DFT results

Calculations on CoPdZrO6 in No. 2 with r2SCAN+U yield an energy of formation of -1.7 eV/atom.
Calculations on GeMoO4 in P2/c with r²SCAN yield an energy of formation of -1.8 eV/atom.
With r²SCAN, we obtain for Y2BeO4 in I4/mmm an energy of formation of -3.5 eV/atom.
Calculations on Ag2InAlO4 in No. 58 with r²SCAN yield an energy of formation of -1.7 eV/atom.
Calculations on Zn2Be3O3Te2 in No. 150 with r²SCAN yield an energy of formation of -1.8 eV/atom.
With r2SCAN+rVV10, we obtain for ZnTiSb2O6 in No. 14 an energy of formation of -2.0 eV/atom.
With r²SCAN, we obtain for Pt3Si in Cmcm an energy of formation of -0.6 eV/atom. In the lab, Pt3Si (phase not stated) shows a formation enthalpy of -211 kJ/mol (298 K).
With r²SCAN, we obtain for Cu3GaO3 in P1 an energy of formation of -1.0 eV/atom.
With r²SCAN, we obtain for BaTi2Se5 in Cm an energy of formation of -1.6 eV/atom.
Calculations on Ti4Cr2AlSn in No. 115 with GGA-PBEsol yield an energy of formation of -0.1 eV/atom.
Calculations on Ti2Ru5B3 in Pnma with r²SCAN yield an energy of formation of -0.6 eV/atom.
With LDA, we obtain for PaPt2Sn in No. 194 an energy of formation of -0.8 eV/atom.
Calculations on Pd4Te in No. 43 with r²SCAN yield an energy of formation of -0.2 eV/atom.
With r2SCAN+U+rVV10, we obtain for Bi2CoO5 in P1 an energy of formation of -1.3 eV/atom.
Calculations on LaF (lanthanum monofluoride) in No. 216 with r²SCAN yield an energy of formation of -2.7 eV/atom.
With r2SCAN+rVV10, we obtain for NiTe2 (nickel ditelluride) in No. 58 an energy of formation of -0.2 eV/atom. In experiments on NiTe2 (P-3m1), the formation enthalpy is -21 kcal/mol (298 K).
Calculations on ZnAu3GaSe4 in No. 129 with r2SCAN+rVV10 yield an energy of formation of -0.2 eV/atom.
With r²SCAN, we obtain for GdCo in No. 141 an energy of formation of -0.1 eV/atom.
With r2SCAN+U, we obtain for CaMnO2 in No. 15 an energy of formation of -2.6 eV/atom.
With r2SCAN+rVV10, we obtain for K3MnCrO8 in No. 160 an energy of formation of -1.9 eV/atom.
Calculations on Sr3MnO5 in No. 71 with r2SCAN+U yield an energy of formation of -2.8 eV/atom.
With r2SCAN+rVV10, we obtain for SiP2N4S in Pmmn an energy of formation of -0.4 eV/atom.
With r2SCAN+rVV10, we obtain for Ta2O6(NO) in No. 99 an energy of formation of -2.0 eV/atom.
With r2SCAN+rVV10, we obtain for Mn5AgAs2 in No. 38 an energy of formation of -0.2 eV/atom.
Calculations on Mg3ScAlN4 in No. 14 with r²SCAN yield an energy of formation of -1.3 eV/atom.
Calculations on Ba2GaO3 in P-1 with r²SCAN yield an energy of formation of -2.5 eV/atom.
With r²SCAN, we obtain for Ba2Mn2Ni8Be5SiAs4 in No. 139 an energy of formation of -0.6 eV/atom.
Calculations on SrTiC in No. 84 with r²SCAN yield an energy of formation of -0.3 eV/atom.
Calculations on InMoN2 in No. 12 with r2SCAN+rVV10 yield an energy of formation of -0.4 eV/atom.
With r²SCAN, we obtain for Y4O5 in P2 an energy of formation of -3.5 eV/atom.
With r2SCAN+U, we obtain for CrRh3O6 in No. 166 an energy of formation of -1.1 eV/atom.
With r²SCAN, we obtain for Ga2N in No. 17 an energy of formation of -0.4 eV/atom.